When BeMg2Br6 (C2/c) is calculated with r2SCAN with spin–orbit coupling, the valence spin splitting is 0.00 meV, the valence spin splitting coefficient α is 0.00 eV Å, the conduction spin splitting is 0.00 meV and the conduction spin splitting coefficient α is 0.00 eV Å.
When lutetium niobate (LuNbO4) (P2/c) is calculated with r2SCAN with spin–orbit coupling, the valence spin splitting is 0.00 meV, the valence spin splitting coefficient α is 0.00 eV Å, the conduction spin splitting is 0.00 meV and the conduction spin splitting coefficient α is 0.00 eV Å.
We ran r2SCAN with spin–orbit coupling on LaSr2SbO6 (P2_1/c) and found that its valence spin splitting is 0.00 meV, its valence spin splitting coefficient α is 0.00 eV Å, its conduction spin splitting is 0.00 meV and its conduction spin splitting coefficient α is 0.00 eV Å.
We ran r2SCAN with spin–orbit coupling on C13H14N4O5 (P-1) and found that its valence spin splitting is 0.00 meV, its valence spin splitting coefficient α is 0.00 eV Å, its conduction spin splitting is 0.00 meV and its conduction spin splitting coefficient α is 0.00 eV Å.
When claudetite II (As2O3) (P21/c) is calculated with r2SCAN with spin–orbit coupling, the valence spin splitting is 0.00 meV, the valence spin splitting coefficient α is 0.00 eV Å, the conduction spin splitting is 0.00 meV and the conduction spin splitting coefficient α is 0.00 eV Å.
We ran r2SCAN with spin–orbit coupling on Mg4ZnO6H2 (P-3m1) and found that its valence spin splitting is 0.00 meV, its valence spin splitting coefficient α is 0.00 eV Å, its conduction spin splitting is 0.00 meV and its conduction spin splitting coefficient α is 0.00 eV Å.
When KPd2P3O12 (R-3) is calculated with r2SCAN with spin–orbit coupling, the valence spin splitting is 0.00 meV, the valence spin splitting coefficient α is 0.00 eV Å, the conduction spin splitting is 0.00 meV and the conduction spin splitting coefficient α is 0.00 eV Å.
We ran r2SCAN with spin–orbit coupling on PtLi4SiO6 (C2) and found that its valence spin splitting is 170 meV, its conduction spin splitting is 34 meV and its conduction spin splitting coefficient α is 0.17 eV Å.
We ran r2SCAN with spin–orbit coupling on Na2UO9P2 (Pna2_1) and found that its valence spin splitting is 4 meV and its conduction spin splitting is 0.00 meV.
When C13H12S2 (P2_12_12) is calculated with r2SCAN with spin–orbit coupling, the valence spin splitting is 7 meV, the valence spin splitting coefficient α is 0.08 eV Å and the conduction spin splitting is 0.00 meV.
We ran r2SCAN with spin–orbit coupling on lithium calcium phosphate (LiCaPO4) (P31c) and found that its valence spin splitting is 0.00 meV and its conduction spin splitting is 0.00 meV.
When Ca6N3HCl2 (P-3m1) is calculated with r2SCAN with spin–orbit coupling, the valence spin splitting is 0.00 meV, the valence spin splitting coefficient α is 0.00 eV Å, the conduction spin splitting is 0.00 meV and the conduction spin splitting coefficient α is 0.00 eV Å.
We ran r2SCAN with spin–orbit coupling on ZnCaK2P2 (Ibam) and found that its valence spin splitting is 0.00 meV, its valence spin splitting coefficient α is 0.00 eV Å, its conduction spin splitting is 0.00 meV and its conduction spin splitting coefficient α is 0.00 eV Å.
When Zn2HgRb2Se4 (C2/m) is calculated with r2SCAN with spin–orbit coupling, the valence spin splitting is 0.00 meV, the valence spin splitting coefficient α is 0.00 eV Å, the conduction spin splitting is 0.00 meV and the conduction spin splitting coefficient α is 0.00 eV Å.
We ran r2SCAN with spin–orbit coupling on Ag3HS2 (R-3m) and found that its valence spin splitting is 0.00 meV, its valence spin splitting coefficient α is 0.00 eV Å, its conduction spin splitting is 0.00 meV and its conduction spin splitting coefficient α is 0.00 eV Å.
We ran r2SCAN with spin–orbit coupling on Mo2Cs3O7Br (P6_3/mmc) and found that its valence spin splitting is 0.00 meV, its valence spin splitting coefficient α is 0.00 eV Å, its conduction spin splitting is 0.00 meV and its conduction spin splitting coefficient α is 0.00 eV Å.
We ran r2SCAN with spin–orbit coupling on Fr3KH4 (Cmmm) and found that its valence spin splitting is 0.00 meV, its valence spin splitting coefficient α is 0.00 eV Å, its conduction spin splitting is 0.00 meV and its conduction spin splitting coefficient α is 0.00 eV Å.
We ran r2SCAN with spin–orbit coupling on AgIBr (P-1) and found that its valence spin splitting is 0.00 meV, its valence spin splitting coefficient α is 0.00 eV Å, its conduction spin splitting is 0.00 meV and its conduction spin splitting coefficient α is 0.00 eV Å.
When (N2H5)2(C6O4Cl2) (P21/c) is calculated with r2SCAN with spin–orbit coupling, the valence spin splitting is 0.00 meV, the valence spin splitting coefficient α is 0.00 eV Å, the conduction spin splitting is 0.00 meV and the conduction spin splitting coefficient α is 0.00 eV Å.
We ran r2SCAN with spin–orbit coupling on KCs2As (P6_3/mmc) and found that its valence spin splitting is 0.00 meV, its valence spin splitting coefficient α is 0.00 eV Å, its conduction spin splitting is 0.00 meV and its conduction spin splitting coefficient α is 0.00 eV Å.
We ran r2SCAN with spin–orbit coupling on InBa3As3 (Cmce) and found that its valence spin splitting is 0.00 meV, its valence spin splitting coefficient α is 0.00 eV Å, its conduction spin splitting is 0.00 meV and its conduction spin splitting coefficient α is 0.00 eV Å.
When SnTlBrF2 (P2_1/m) is calculated with r2SCAN with spin–orbit coupling, the valence spin splitting is 0.00 meV, the valence spin splitting coefficient α is 0.00 eV Å, the conduction spin splitting is 0.00 meV and the conduction spin splitting coefficient α is 0.00 eV Å.
We ran r2SCAN with spin–orbit coupling on BaCaAlF7 (P2/c) and found that its valence spin splitting is 0.00 meV, its valence spin splitting coefficient α is 0.00 eV Å, its conduction spin splitting is 0.00 meV and its conduction spin splitting coefficient α is 0.00 eV Å.
We ran r2SCAN with spin–orbit coupling on Al3LiCs2F12 (R-3m) and found that its valence spin splitting is 0.00 meV, its valence spin splitting coefficient α is 0.00 eV Å, its conduction spin splitting is 0.00 meV and its conduction spin splitting coefficient α is 0.00 eV Å.
We ran r2SCAN with spin–orbit coupling on Rb2SeF6 (P-3m1) and found that its valence spin splitting is 0.00 meV, its valence spin splitting coefficient α is 0.00 eV Å, its conduction spin splitting is 0.00 meV and its conduction spin splitting coefficient α is 0.00 eV Å.
When NbThN3 (Cmcm) is calculated with r2SCAN with spin–orbit coupling, the valence spin splitting is 0.00 meV, the valence spin splitting coefficient α is 0.00 eV Å, the conduction spin splitting is 0.00 meV and the conduction spin splitting coefficient α is 0.00 eV Å.
We ran r2SCAN with spin–orbit coupling on BaZn3C4O12 (R32) and found that its valence spin splitting is 0.00 meV and its conduction spin splitting is 1 meV.
When Ba2Te2S5 (P-1) is calculated with r2SCAN with spin–orbit coupling, the valence spin splitting is 0.00 meV, the valence spin splitting coefficient α is 0.00 eV Å, the conduction spin splitting is 0.00 meV and the conduction spin splitting coefficient α is 0.00 eV Å.
When PdLiNaSe2 (Cmc2_1) is calculated with r2SCAN with spin–orbit coupling, the valence spin splitting is 6 meV, the valence spin splitting coefficient α is 0.10 eV Å and the conduction spin splitting is 8 meV.
When K2SiSe3 (C2/m) is calculated with r2SCAN with spin–orbit coupling, the valence spin splitting is 0.00 meV, the valence spin splitting coefficient α is 0.00 eV Å, the conduction spin splitting is 0.00 meV and the conduction spin splitting coefficient α is 0.00 eV Å.
When KCO2N5 (P21/c) is calculated with r2SCAN with spin–orbit coupling, the valence spin splitting is 0.00 meV, the valence spin splitting coefficient α is 0.00 eV Å, the conduction spin splitting is 0.00 meV and the conduction spin splitting coefficient α is 0.00 eV Å.
We ran r2SCAN with spin–orbit coupling on KZn4AsP2 (R-3m) and found that its valence spin splitting is 0.00 meV, its valence spin splitting coefficient α is 0.00 eV Å, its conduction spin splitting is 0.00 meV and its conduction spin splitting coefficient α is 0.00 eV Å.